{"formula": "HgCd2", "sg": "I4/mmm", "xc": "r2SCAN with the coupling to phonons", "Sommerfeld coefficient γ in r2SCAN [mJ/(mol K²)]": 3.63}
{"formula": "ZrTa2C3", "sg": "Immm", "xc": "r2SCAN with the coupling to phonons", "Sommerfeld coefficient γ in r2SCAN [mJ/(mol K²)]": 6.69}
{"formula": "LaTc2Ge2", "sg": "C2/m", "xc": "r2SCAN with the coupling to phonons", "Sommerfeld coefficient γ in r2SCAN [mJ/(mol K²)]": 7.44}
{"formula": "Zr3AlO", "sg": "Cmcm", "xc": "r2SCAN with the coupling to phonons", "Sommerfeld coefficient γ in r2SCAN [mJ/(mol K²)]": 7.92}
{"formula": "Sr2Pt4In3", "sg": "Cmce", "xc": "r2SCAN with the coupling to phonons", "Sommerfeld coefficient γ in r2SCAN [mJ/(mol K²)]": 12.31}
{"formula": "YSc2S3", "sg": "P-3m1", "xc": "r2SCAN with the coupling to phonons", "Sommerfeld coefficient γ in r2SCAN [mJ/(mol K²)]": 12.55}
{"formula": "Sc3AsSe2", "sg": "C2/c", "xc": "r2SCAN with the coupling to phonons", "Sommerfeld coefficient γ in r2SCAN [mJ/(mol K²)]": 9.41}
{"formula": "Pb2La4I3", "sg": "P-3m1", "xc": "r2SCAN with the coupling to phonons", "Sommerfeld coefficient γ in r2SCAN [mJ/(mol K²)]": 7.10}
{"formula": "V3W5", "sg": "P4/mmm", "xc": "r2SCAN with the coupling to phonons", "Sommerfeld coefficient γ in r2SCAN [mJ/(mol K²)]": 10.66}
{"formula": "Ti4BN2", "sg": "Cmcm", "xc": "r2SCAN with the coupling to phonons", "Sommerfeld coefficient γ in r2SCAN [mJ/(mol K²)]": 7.32}
{"formula": "Nd3Lu", "sg": "Pm-3m", "xc": "r2SCAN with the coupling to phonons", "Sommerfeld coefficient γ in r2SCAN [mJ/(mol K²)]": 21.34}
{"formula": "EuGe2-type CaSi2", "sg": "P-3m1", "xc": "r2SCAN with the coupling to phonons", "Sommerfeld coefficient γ in r2SCAN [mJ/(mol K²)]": 1.34}
{"formula": "FeAl3Si2", "sg": "Pbcn", "xc": "r2SCAN with the coupling to phonons", "Sommerfeld coefficient γ in r2SCAN [mJ/(mol K²)]": 6.44}
{"formula": "SrGaGe", "sg": "P63/mmc", "xc": "r2SCAN with the coupling to phonons", "Sommerfeld coefficient γ in r2SCAN [mJ/(mol K²)]": 4.16}
{"formula": "Zr3CBi", "sg": "Cmcm", "xc": "r2SCAN with the coupling to phonons", "Sommerfeld coefficient γ in r2SCAN [mJ/(mol K²)]": 7.30}
{"formula": "Lu3SeS2", "sg": "P-3m1", "xc": "r2SCAN with the coupling to phonons", "Sommerfeld coefficient γ in r2SCAN [mJ/(mol K²)]": 11.96}